Computed values

Formula, System, Method, Average Al–O bond length over 4 bonds to the defect Al [Å]
C-type yttrium oxide, "Al incorporated on the Y sublattice, net charge -1, near-C2 geometry, strictly C1", HSE06 at r²SCAN's lattice, 1.863